DFT results

At the an optimally tuned hybrid (PBE-based) level, YCu2ScS4 (space group P2/m) shows a tuned short-range exact-exchange mixing parameter of 28.2 % and a second central moment of the Wannier function used in the tuning procedure of 2.16 Å².
At the r²SCAN level, YPd2Sn (space group Fm-3m) shows a calculated density of 9.06 g/cc, a formation energy with respect to competing phases of 27 meV per atom, a cohesion energy of 4.77 eV atom⁻¹ and a DOS at the Fermi level of 0.46 per eV per atom.
According to r²SCAN, Ta₅Ag (space group #65) has an average volume per atom of 18 Å^3/atom.
At the r2SCAN+rVV10 level, Zr(BH₄)₂F₂ (space group #42) shows a magnetic moment per atom of 0.0 μB/atom.